Task: estimate the DFT (PBEsol) result for a (100)-oriented slab of FePtNi (thickness t ≈ 8 Å (ordered-cell indices), Mn substitution at the outermost Fe sites).
Answer: mean NN distance 2.527 Å, distance between the outermost atomic planes 6.409 Å and separation between a replacement atom and the closest atom in the rest of the thin film 2.512 Å